Computed values

When monoclinic K2SrCd2S4 [C2/m] is calculated with MACE-MPA-0 (machine-learned potential), the bulk modulus B0 is 22 GPa.
We ran DFT-HSE06 on tetragonal Y3Fe2Zn [P4/mmm] (remark: doubtful) and found that its bulk modulus B0 is 60 GPa.
We ran MACE-MPA-0 (machine-learned potential) on tetragonal NaAgCdPbO4 [I-4] and found that its bulk modulus B0 is 60 GPa.
When tetragonal TaCu5 [P4/mmm] is calculated with DFT-HSE06, the bulk modulus B0 is 140 GPa.
When tetragonal ZrZn2Ge [P4/mmm] is calculated with DFT-HSE06, the bulk modulus B0 is 108 GPa.
We ran PET-OMAD-S (machine-learned potential) on tetragonal HfRh2Pd [P4/mmm] and found that its bulk modulus B0 is 220 GPa.
We ran SevenNet-l3i5 (machine-learned potential) on tetragonal NbVW2 [P4/mmm] and found that its bulk modulus B0 is 261 GPa.
When CsMgCuSe2 [Cmme] is calculated with DFT-PBEsol, the bulk modulus B0 is 22 GPa.
We ran HSEsol on L12 Co3Pt and found that its bulk modulus B0 is 152 GPa.
When trigonal Fe3Al2Ge [P-3m1] is calculated with PET-OMat-S (machine-learned potential), the bulk modulus B0 is 173 GPa.
We ran DFT-PBEsol on cubic Ge6SiO8 [F-43m] and found that its bulk modulus B0 is 41 GPa.
When hexagonal Ta2Nb2MoP5 [P-6m2] is calculated with DFT-PBEsol, the bulk modulus B0 is 213 GPa.
We ran DFT-PBEsol on monoclinic KNaMg2Sn4O10F2 [C2/m] and found that its bulk modulus B0 is 39 GPa.
When VIr5 [P4/mmm] is calculated with DFT-PBEsol, the bulk modulus B0 is 358 GPa.
We ran DFT-PBEsol on monoclinic Nb4Au [C2/m] and found that its bulk modulus B0 is 187 GPa.
We ran MACE-MPA-0 (machine-learned potential) on monoclinic BAl3P3As [Pm] and found that its bulk modulus B0 is 86 GPa.
When rhombohedral AgCuAl2 [R3m] is calculated with EAM (force field) (remark: doubtful: it relaxed to a cell whose proportions differ from the given one's by over 8%), the bulk modulus B0 is 111 GPa.
We ran MACE-MPA-0 (machine-learned potential) on Sr4CdHgP2As2 [Pm] and found that its bulk modulus B0 is 34 GPa.
We ran DFT-PBEsol on cubic AlVO4 [F-43m] and found that its bulk modulus B0 is 100 GPa.
When rhombohedral MgZnSe2 [R3m] is calculated with PET-OMat-S (machine-learned potential), the bulk modulus B0 is 49 GPa.
We ran DFT-PBEsol on tetragonal MgAg2SnS4 [I-4] and found that its bulk modulus B0 is 61 GPa.
When rhombohedral Y2SbSe [R-3m] is calculated with PET-OMat-S (machine-learned potential), the bulk modulus B0 is 68 GPa.
When cubic InNiBi [F-43m] is calculated with PET-OMAD-S (machine-learned potential), the bulk modulus B0 is 82 GPa.
When monoclinic CdZn5STe2Se3 [Cm] is calculated with PET-OMAD-S (machine-learned potential), the bulk modulus B0 is 56 GPa.